First-principles data

crystal & space group & system & functional & remark & highest-frequency Γ mode without LO–TO splitting [1/cm] \\
\hline
ordered Hg$_{0.5}$Zn$_{0.5}$S & R3m & under 6 GPa pressure & Stillinger-Weber (force field) & without LO-TO splitting & 481 \\
TiMoN$_2$ & P-6 & - & PET-OMat-S (machine-learned potential) & without LO-TO splitting & 663 \\